Simulation summary

We ran B3LYP-D4/C-PCM with 12 explicit outer waters on [Zr(C2H5NO2)(OH)2(H2O)4]²⁺(aq) (dodecahedral, singlet, ligand bound by 2 carboxyl O, protonated at amine N; ligand, in any protonation state: glycinate) and found that its average Zr–O bond distance for coordinated carboxy groups is 2.386 Å, its average zirconium–hydroxide bond distance is 2.021 Å, its mean Zr–O(water) bond distance is 2.314 Å, its number of H-bonds donated to outer-shell waters is 12 and its number of hydrogen bonds donated to the solute by outer-shell water molecules is 4.
When *Rh(CH3)(PF3)2 + *H → *Rh(PF3)2 + *CH4 on the mixed Al/Rh-terminated RhAl(110) surface is calculated with harmonic transition-state theory on r2SCAN+rVV10//rev-vdW-DF2 (remark: the same calculation in rev-vdW-DF2 missed its lab check on barriers), the base-10 logarithm of the per-site forward rate constant in s⁻¹ at 200 °C and unit coverages is 7.7, the base-10 logarithm of the per-site forward rate constant in s⁻¹ at 300 °C and unit coverages is 8.7, the base-10 logarithm of the per-site forward rate constant in s⁻¹ at 400 °C and unit coverages is 9.4 and the log10 of the backward rate constant in site⁻¹ s⁻¹ at 300 °C and unit coverages is 0.6.